Calculated properties

According to GGA-PBEsol, Nb2C(10-10) surface [P-3m1, no. 164] (5.4-Å-thick slab) (remark: doubtful: it includes the strain energy of another functional's geometry) has a surface energy γ of 3.3 J m⁻².
According to r²SCAN, HgP4(010) surface [P21/c, no. 14] (15.6-Å-thick slab) has an EA of 4.4 eV.
At the GGA-PBE level, a neutral C-on-N antisite in Hf2TiCN2 [I4/mmm, no. 139] (relative to the pure elements, supercell of 30 atoms) shows an energy of formation of 1.4 eV.
At the HSE06@PBE level, a (10-10) slab of InAs (approx. thickness 8 Å, N instead of the outermost As) shows an EA of 4.6 eV.
At the r²SCAN level, a 2D sheet of β-ZrNCl (2-layer) shows a hole effective mass (harmonic mean over directions) of 1.374 m_e.
According to GGA-PBE, the (001) surface of Ta2TiGe2Si4 [C222] (13.4 Å film) has an average nearest-neighbour interatomic distance of 2.594 Å, a geometric slab thickness excluding atomic radii of 11.37 Å and a minimum atomic pair distance r_min of 2.575 Å.
According to PET-OMat-S (machine-learned potential), a 2D sheet of AlB3N4 (remark: doubtful: the cell and its end members may not have kept one structure) has an alloy formation energy referenced to the corresponding BN and AlN sheets of 245.5 meV per atom.
At the PBE+D3(BJ) level, a sheet of MnBi2Te4 [R-3m] (2 layers) shows a largest local spin magnetic moment μ_spin of 4.171 Bohr magnetons.
At the r²SCAN+D3(BJ) level, rhombohedral ZnIn2S4 [R3m, no. 160] shows a calculated direct gap Eg,dir of 0.594 eV. Experiment gives it a band gap of 2.86 eV (300 K, direct, allowed, optical).
According to GGA-PBE, Cs2AgCuO2(010) surface [C2/m, no. 12] (5.9-Å-thick slab) has an average nearest-neighbour interatomic distance of 2.195 Å, a geometric slab thickness excluding atomic radii of 3.353 Å and a minimum atomic pair distance r_min of 1.828 Å.
At the LDA level, a (110) slab of Cu (approx. thickness 10 Å, Ni instead of the outermost Cu) (remark: doubtful) shows a workfunction of 4.4 eV.
At the GGA-PBE level, YLuSi2O7 [C2, no. 5] shows a hole effective mass (harmonic mean over directions) of 2.646 m_e and an enthalpy of mixing ΔH_mix from the C2/m end members Lu2Si2O7 and Y2Si2O7 of -0.309 meV per atom.
At the LDA level, TiSnS2Se2 [P2/m, no. 10] shows an average volume per atom of 21 Å³ per atom.
According to LDA+U, HfZrTi2O8 [Pm] has an average volume per atom of 18 Å³ per atom.
At the WC level, SrSnO3 [Imma, no. 74] shows a calculated max. energy gap near EF of 1.702 eV and a calculated HOMO-LUMO gap of 1.702 eV. In experiments on SrSnO3 (perovskite, Pnma), the optical gap is 4.06 eV.
At the r²SCAN level, NiAsSe(001) surface [P213, no. 198] (11.8-Å-thick slab) (remark: doubtful: it includes the strain energy of another functional's geometry) shows a surface energy γ of 0.5 J m⁻².
According to HSE06@PBE, a 2D sheet of W2SeTe3 [C2/m, no. 12] (number of layers: 1) has a calculated band gap of 1.7 eV.
According to r²SCAN+D3(BJ)-ATM, tetragonal MgH2(100) surface (20.1-Å-thick slab) has a calculated direct gap Eg,dir of 4.255 eV.
According to GGA-PBE, marcasite-type CuSe2 has a density of electronic states g(E) within roughly 0.4 eV on either side of the Fermi level of 0.494 states/eV per atom.
According to GGA-PBEsol, the (11-20) surface of Co2PtNi2 [R3m] (6.4 Å film) has a workfunction of 4.8 eV.
According to GGA-PBEsol, the neutral O vacancy (next to 1 Mo and 2 Pt) in PtMoO4 [Cmmm, no. 65] (24 atoms per supercell) has a density of electronic states g(E) within roughly 0.4 eV on either side of the Fermi level of 0.322 states/eV per atom.
At the r²SCAN level, a 2D sheet of NbS2 [P63mc, no. 186] (4-layer) shows a calculated band gap of 0.0 eV. Experiment gives bulk NbS2 (phase not stated) a band gap of 0 eV (a metal, no gap).
At the GGA-PBEsol level, the (110) surface of Hf2ReZn [Fm-3m] (4.6 Å film) shows an average nearest-neighbour interatomic distance of 2.657 Å, a geometric slab thickness excluding atomic radii of 2.409 Å and a minimum atomic pair distance r_min of 2.614 Å.
At the GGA-PBEsol level, a Sb-for-Zr substitution in K2ZrWO6 [P4/mmm, no. 123] (1 out of 4) shows a density of electronic states g(E) within roughly 0.4 eV on either side of the Fermi level of 0.030 states/eV per atom.
According to r²SCAN, the (100) surface of MnP-type WP [Pnma] (8.5 Å film) has a workfunction of 5.0 eV.
According to GGA-PBEsol, the (100) face of stishovite (SiO2) (8.4-Å-thick slab) has a surface energy γ of 1.3 J m⁻². Measurements on SiO2 (amorphous) find a mean surface energy of 0.27 J/m² (surface enthalpy).
According to HSE06@PBE, t-ZrO2(100) surface (5.4-Å-thick slab) has an EA of 1.6 eV. When ZrO2 (phase not stated) is measured, the electron affinity is 2.4 eV.
According to LDA, a (11-20) slab of CoFe (around 9 Å in thickness) (remark: doubtful: a missing or small moment may come from starting with too little spin, or none) has a workfunction of 4.8 eV.
According to GGA-PBEsol, Al6Sb5As [P31m, no. 157] has a hole effective mass (harmonic mean over directions) of 0.216 m_e, an isotropic shear modulus μ (Hill approximation) of 29.28 GPa, a Hill-averaged Young's modulus of 74.88 GPa, a maximum phonon frequency at Γ (simulation cell) of 334.6 cm^-1 and an enthalpy of mixing ΔH_mix from the P63mc end members AlSb and AlAs of 8.969 meV per atom.
At the LDA level, the neutral In vacancy in In4P3Sb [P-43m, no. 215] (32 atoms per supercell) (remark: doubtful) shows a total spin moment per cell of 0.000 Bohr magnetons and a largest local spin magnetic moment μ_spin of 0.000 Bohr magnetons.
According to GGA-PBE, the (11-20) surface of NiSnAs2 [R3m] (6.0 Å film) has an EA of 4.5 eV.
According to GGA-PBE, MgSiP2(10-10) surface [R-3m, no. 166] (7.1-Å-thick slab) has a workfunction of 4.7 eV.